Simulation summary

CuNi₄Y (F4̄3m, cubic) by PBEsol+DMFT → largest lasting moment of a d shell in the paramagnet 0.164 μB, largest instantaneous moment of a d shell 1.013 μB, mass enhancement of the quasiparticles 1.675
C₆Si₂VW₃ (P3m1, trigonal), at 10 GPa by PBEsol+DMFT → largest lasting moment of a d shell in the paramagnet 0.168 μB, largest instantaneous moment of a d shell 1.698 μB, mass enhancement of the quasiparticles 1.054
CoNi₂ (I4/mmm, tetragonal), (001) in-plane biaxial strain of +1% by PBEsol+DMFT → largest lasting moment of a d shell in the paramagnet 1.146 μB, largest instantaneous moment of a d shell 1.711 μB, mass enhancement of the quasiparticles 2.555
TaTiGe (P-62m) by PBEsol+DMFT → largest lasting moment of a d shell in the paramagnet 0.161 μB, largest instantaneous moment of a d shell 1.617 μB, mass enhancement of the quasiparticles 1.115
corundum-type V2O3 (R-3c) by PBEsol+DMFT → largest lasting moment of a d shell in the paramagnet 1.612 μB, largest instantaneous moment of a d shell 2.056 μB, mass enhancement of the quasiparticles 4.776
BaVNiP2 (I-4m2), -0.8% biaxial strain in the (110) plane by PBEsol+DMFT → largest lasting moment of a d shell in the paramagnet 0.743 μB, largest instantaneous moment of a d shell 1.987 μB, mass enhancement of the quasiparticles 1.677
K2TaNbO6 (R3) by PBEsol+DMFT → largest lasting moment of a d shell in the paramagnet 0.000 μB, largest instantaneous moment of a d shell 1.362 μB
TiOsTe (F-43m) by PBEsol+DMFT → largest lasting moment of a d shell in the paramagnet 0.000 μB, largest instantaneous moment of a d shell 1.536 μB